Formula & Symmetry & Case & Functional & Remark & Result \\
\hline
Ti2Co3Cu & R-3m & - & DFT-PBEsol & - & density of states within about 0.2 eV of the Fermi level 1.417 states/eV per atom; spin polarisation near the Fermi level -31.09 %; shear modulus (Hill average) 91.37 GPa; Young's modulus (Hill average) 236.7 GPa; elastic constant C11 344.2 GPa; elastic constant C12 147.9 GPa \\
cubic KFeO3 & Pm-3m, cubic & - & DFT-PBEsol & - & density of states within about 0.2 eV of the Fermi level 0.364 states/eV per atom; spin polarisation near the Fermi level -43.39 %; shear modulus (Hill average) 96.19 GPa; Young's modulus (Hill average) 232.2 GPa; elastic constant C11 268.5 GPa; elastic constant C44 92.30 GPa \\
orthorhombic PtCo2PdNi4 & Pmmm, orthorhombic & - & MS-PBEl & doubtful: the cells may be in different spin or electronic states, so their differences needn't come from the stated change & density of states within about 0.2 eV of the Fermi level 0.853 states/eV per atom; spin polarisation near the Fermi level -66.22 %; largest spin moment on one atom 2.058 μB \\
monoclinic Al4N2PAs & Cm, monoclinic & - & WC & - & density of states within about 0.2 eV of the Fermi level 0.082 states/eV per atom \\
cubic CoPd7 & Fm-3m, cubic & - & DFT-PBEsol & - & density of states within about 0.2 eV of the Fermi level 1.698 states/eV per atom; spin polarisation near the Fermi level -45.55 %; shear modulus (Hill average) 70.59 GPa; Young's modulus (Hill average) 189.9 GPa; elastic constant C11 260.6 GPa; elastic constant C12 176.7 GPa \\
cubic W6NiGa & Pm-3, cubic & - & DFT-HSE06 & - & density of states within about 0.2 eV of the Fermi level 0.304 states/eV per atom \\
monoclinic ZrTiSSe3 & Pm, monoclinic & uniaxial strain ∥ [001]: +1.5%, transverse dimensions constant & DFT (LDA) & - & density of states within about 0.2 eV of the Fermi level 0.152 states/eV per atom \\
cubic BeCu3O4 & P-43m, cubic & - & DFT-r2SCAN & - & density of states within about 0.2 eV of the Fermi level 0.654 states/eV per atom \\
PtCu3 & P4/nmm & +2.4% biaxial strain in the (001) plane, other dimensions held & DFT (LDA) & - & density of states within about 0.2 eV of the Fermi level 0.523 states/eV per atom \\
trigonal Sn2NbSe2Te4 & P3m1, trigonal & - & r2SCAN+rVV10 & - & density of states within about 0.2 eV of the Fermi level 0.441 states/eV per atom \\
Cr2Mn3Al & P4/mmm & -0.75% biaxial strain in the (100) plane & TM & - & density of states within about 0.2 eV of the Fermi level 0.565 states/eV per atom; mean in-plane stress, positive in tension -4.830 GPa \\
V7Cr & I4/mmm & - & r2SCAN+rVV10 & - & density of states within about 0.2 eV of the Fermi level 1.516 states/eV per atom \\
trigonal Ti3S4Te2 & P-3m1, trigonal & (0001)-plane biaxial strain: -2.25% & DFT-r2SCAN & - & density of states within about 0.2 eV of the Fermi level 0.359 states/eV per atom \\
rhombohedral CaSn2Bi2 & R-3m, rhombohedral & (10-10)-plane biaxial strain: -3% & DFT-PBEsol & - & density of states within about 0.2 eV of the Fermi level 0.099 states/eV per atom; energy relative to the unstrained cell 11.69 meV/atom; mean in-plane stress, positive in tension -2.070 GPa \\
tetragonal CaAg2Ge2 & I4/mmm, tetragonal & (001)-plane biaxial strain: +4.5% & DFT-PBEsol & - & density of states within about 0.2 eV of the Fermi level 0.307 states/eV per atom; energy relative to the unstrained cell 19.68 meV/atom; mean in-plane stress, positive in tension 3.510 GPa \\
TiSe2 & R-3m & +1.6% biaxial strain in the (0001) plane & DFT (LDA) & doubtful: the average over energy may be far from the value at the Fermi level itself, and can even change the other way & density of states within about 0.2 eV of the Fermi level 0.310 states/eV per atom \\